At the HSE06 level, the N-vacancy pair (N_O–V_Al) in theta-Al₂O₃ [C2/m, monoclinic] (charge +3, spin 1/2, on the Al site with 4 O at a mean 1.77 Å and the O site with 3 Al at a mean 1.83 Å, about Cs symmetry, nucleus: O with 3 Al at 1.78 to 1.86 Å, 3.75 Å from the atom with the most spin) shows an isotropic ¹⁷O hyperfine coupling a of -6.14 MHz, an axial ¹⁷O hyperfine coupling b (A∥ = a + 2b) of -1.64 MHz, a quadrupole coupling eQVzz/h of ¹⁷O of 3.64 MHz, a field-gradient asymmetry η of 0.16, a net spin on the atom (in its Voronoi cell) of 0.009 electrons and a net s spin on the atom (in its PAW sphere) of 0.001 electrons.
According to HSE06 ΔSCF on r²SCAN+rVV10 geometries, an F atom (in C4F4; bonded to C, and to Zr of the surface) of reacted hexafluorobutadiene (split into C4F4 (on O and Zr) and 2 × F (on Zr)) on bare monoclinic ZrO2(-111) (coverage 0.75 per nm²) (remark: not checked against measurements; other products may be lower) has a core-level F 1s binding-energy shift (relative to F bonded to C in gaseous C4F6, F-C 1.31 Å) of -3.22 eV.